{"formula": "MFM capacitor at V = 0 (film: Pca21 Hf₀.₅Zr₀.₅O₂ (001), both electrodes: W (110))", "case": "8 cation planes thick, ordered alloy, bcc W strained to fit the film, abrupt single-domain model, polarization counted from cubic fluorite, with Nb in place of all the outermost cations and 1/2 O added for each outermost cation at its top interface, polarized toward the top interface, at the interface that the polarization points toward", "xc": "r2SCAN+rVV10", "remark": "not checked against measurements", "areal density of contacts from the film's O to the electrode's W [per nm²]": 15.1, "shortest length of contacts from the film's O to the electrode's W [Å]": 1.98, "mean length of contacts from the film's O to the electrode's W [Å]": 2.12, "areal density of contacts from the film's Nb to the electrode's W [per nm²]": 26.5, "shortest length of contacts from the film's Nb to the electrode's W [Å]": 2.67, "mean length of contacts from the film's Nb to the electrode's W [Å]": 3.20}